We ran optPBE-vdW on the point defect Hᵢ⁰ in CsGaP [Immm] (30-atom cell) and found that its DOS within ~0.4 eV of E_F is 0.184 states/eV per atom.

We ran r²SCAN+SOC on Co₂AlSi₂ [P-3m1] and found that its DOS within ~0.4 eV of E_F is 0.325 states/eV per atom.

We ran hybrid DFT (HSE06) on the point defect Y_{Hf} (10-fold site) in Hf₃In₄ [P4/mbm] (1 in 12) and found that its DOS within ~0.4 eV of E_F is 0.500 states/eV per atom.

When the point defect V_{Ti}⁰ in Zr₂TiIn [P4/mmm] (32-atom cell) is calculated with DFT (r2SCAN), the DOS within ~0.4 eV of E_F is 1.070 states/eV per atom.

When W [Pm-3n] is calculated with DFT (r2SCAN) (remark: doubtful: the average over energy may be far from the value at the Fermi level itself, and can even change the other way), the DOS within ~0.4 eV of E_F is 0.382 states/eV per atom.

When the point defect Na_{Ca} (next to 8 Ge and 4 Pt) in Ca₂PtGe₃ [P6/mmm] (1 in 8) is calculated with DFT (r2SCAN), the DOS within ~0.4 eV of E_F is 0.261 states/eV per atom.

When the point defect F_{O} in Ba₂YSnO₆ [Fm-3m] (1 in 18) is calculated with HSE03, the DOS within ~0.4 eV of E_F is 0.591 states/eV per atom.

When the point defect Pd_{Ag}⁰ in PdAg₂GaF₆ [P-1] (30-atom cell) is calculated with DFT (PBEsol) (remark: doubtful: the average over energy may be far from the value at the Fermi level itself, and can even change the other way), the DOS within ~0.4 eV of E_F is 0.447 states/eV per atom.

When the point defect Co_{Rh} in La₂Rh₃Ni [R-3m] (1 in 12) is calculated with optB88-vdW, the DOS within ~0.4 eV of E_F is 0.710 states/eV per atom.

We ran DFT (r2SCAN) on the point defect V_{Mg}⁰ in MgScAu₂ [Fm-3m] (64-atom cell) and found that its DOS within ~0.4 eV of E_F is 0.505 states/eV per atom.

When a neutral Sn vacancy in PdSn2 [Fm-3m] (24-atom cell) is calculated with DFT (PBEsol), the DOS within ~0.4 eV of E_F is 0.424 states/eV per atom.

When Pd₃NiCu₂ [P4/mmm] is calculated with DFT (r2SCAN), the DOS within ~0.4 eV of E_F is 0.695 states/eV per atom, the spin polarization around the Fermi energy is -48.80 % and the largest atomic spin magnetic moment is 1.050 μ_B.

When Mg substituting for In in Sr2Au4InSn3 [P-4m2] (1 in 4) is calculated with DFT (PBEsol), the DOS within ~0.4 eV of E_F is 0.390 states/eV per atom.

We ran DFT (r2SCAN) on the point defect Hg_{Zn} in ScPt₆Zn [P4/mmm] (1 in 4) and found that its DOS within ~0.4 eV of E_F is 0.681 states/eV per atom.

We ran DFT (r2SCAN) on the point defect Ge_{Al} in Y₂CoAl [P4/mmm] (1 in 8) and found that its DOS within ~0.4 eV of E_F is 0.456 states/eV per atom, its spin polarization around the Fermi energy is 17.72 %, its net spin magnetic moment per cell is 6.885 μ_B and its largest atomic spin magnetic moment is 1.589 μ_B.

We ran DFT (r2SCAN) on a neutral Ti-on-Sc antisite (next to 4 Hf and 8 Zr) in Sc2HfZr4Ti [P4/mmm] (32-atom cell) and found that its DOS within ~0.4 eV of E_F is 1.420 states/eV per atom.